DFT results

compound, symmetry, method, result
CdCu₂GeSe₂S₂, C2, BSE on r2SCAN, linear dichroism in S K-edge XAS 0.33 Mb; E_CBM − E_peak for the first S K-edge XANES peak (BSE) -0.2 eV
Zn₃MgO₄, Cm, r2SCAN, effective mass of electrons 0.26 m₀